Simulation summary

compound & space group & functional & remark & enthalpy of formation [eV atom⁻¹] & experiment \\
\hline
trigonal CsRbCdFeH6 & P3m1, No. 156 & PBEsol & - & -0.20 & - \\
Zr2PbC MAX phase & - & PET-OMat-S (machine-learned potential) & - & -0.72 & - \\
orthorhombic LiCN & Pmmn, No. 59 & MACE-MPA-0 (machine-learned potential) & - & -0.32 & LiCN (Pnma): formation enthalpy -121 kJ/mol \\
BaGe7P12 & R-3 & PBEsol & - & -0.19 & - \\
tetragonal Cs2Cd2SbBi & P4mm, No. 99 & TM & - & -0.38 & - \\
Sc2AuGa3 & P3m1 & RPA@r²SCAN & doubtful: it includes the strain energy of another functional's geometry & -0.67 & - \\
cubic MnZn3Pt12 & Im-3m, No. 229 & WC & doubtful: it includes the strain energy of another functional's geometry & -0.36 & - \\
NaLa2O3H & Immm & HSE06 & doubtful: it includes the strain energy of another functional's geometry & -2.39 & - \\
orthorhombic SnGeSeTe & Pmmm, No. 47 & PBEsol & - & -0.20 & - \\
Ti3AlTe6 & R-3 & PET-OMat-S (machine-learned potential) & - & -0.60 & - \\
thortveitite-type In2Ge2O7 & C2/m & PBEsol & - & -1.72 & - \\
rhombohedral In4AlPSb4 & R3m, No. 160 & SCAN+rVV10 & doubtful: it includes the strain energy of another functional's geometry & -0.17 & - \\
monoclinic C8H4Cl2O2 & C2/c, No. 15 & r²SCAN+D3(BJ) & - & -0.17 & - \\
orthorhombic Cs3KRb2Se6 & Imm2, No. 44 & PBEsol & - & -0.91 & - \\
Cd3Be2Se4Te & R3m & PBEsol & - & -0.46 & - \\
monoclinic PtTlSe & C2/m, No. 12 & HSE06 & doubtful: it includes the strain energy of another functional's geometry & -0.44 & - \\